Calculated properties

r²SCAN run on Co substituting for Si at the coincidence interface of B20 CoSi(001) with Ti(0001), substituting for Si 1.7 Å from the interface plane, one antisite atom per 1.15 nm², matched at 6:15 surface cells, rotated by 0°, Ti strained by 3.4% and -0.5% (remark: not checked against measurements; an idealized interface, with no sites tried inside the Ti; the partner has distorted; a lower structure may exist; the host has moments that may be an artifact; the interface was relaxed in a higher electronic state) finished: segregation energy E_seg (zero: solute substituting in bulk CoSi, negative: bound) = -0.73 eV
r²SCAN run on Sb substituting for Si at the coincidence interface of B20 CoSi(001) with O-terminated α-quartz SiO2(0001), substituting on the most open Si site, one solute atom per 1.54 nm², matched at 8:7 surface cells, rotated by 0°, SiO2 strained by 2.9% and 1.8% (remark: not checked against measurements; an idealized interface, with no sites tried inside the SiO2; the partner has distorted; the host has moments that may be an artifact; the interface was relaxed in a higher electronic state) finished: segregation energy E_seg (zero: solute substituting in bulk CoSi, negative: bound) = -2.22 eV
r²SCAN run on As substituting for Si at the coincidence interface of B20 CoSi(001) with Ta-terminated WC-type TaN(0001), substituting on the most open Si site, one solute atom per 1.54 nm², matched at 8:21 surface cells, rotated by 0°, TaN strained by -0.5% and -1.5% (remark: not checked against measurements; an idealized interface, with no sites tried inside the TaN; the host has moments that may be an artifact; the interface was relaxed in a higher electronic state) finished: segregation energy E_seg (zero: solute substituting in bulk CoSi, negative: bound) = -0.63 eV
RPBE run on P in place of Si at the CoSi(001) (B20) / TiN(111) (Ti-terminated) coincidence interface, one solute atom per 1.15 nm², matched at 6:15 surface cells, rotated by 0°, TiN strained by 1.5% and -2.4% (remark: not checked against measurements; an idealized interface, with no sites tried inside the TiN; the interface was relaxed in a higher electronic state) finished: ΔE_seg for the lowest-energy segregation site, bulk CoSi substitutional reference (negative = attractive) = -0.87 eV